free-standing (011) slab of monoclinic (P21/c) HfO$_2$ with 6 cation layers, no adsorbates
functional: PBEsol on r²SCAN+rVV10 geometries
remark: not checked against measurements
surface energy σ (mean of both faces): 1.6 J/m^2
ΔE vs. bulk monoclinic (P21/c): 631.6 meV per cation
absolute value of the vacuum-level discontinuity across the film: 0.00 eV

freestanding (001)-oriented ZrO$_2$ thin film 8 cation layers thick, cut from the ferroelectric orthorhombic Pca2_1 phase, polarization along c, per 27 Å² cell: 2 H$_2$O on each side, 1 H⁺ removed from the positive side and added to the negative side
functional: LDA on r²SCAN+rVV10 geometries
remark: not checked against measurements
surface energy σ (mean of both faces, relative to the crystal and free H2O at 0 K): -0.6 J/m^2
formation energy relative to monoclinic P21/c bulk and gas-phase H$_2$O at 0 K: -86.1 meV per cation
total energy of the corresponding bulk phase relative to the bulk m-phase (P21/c): 40.1 meV per cation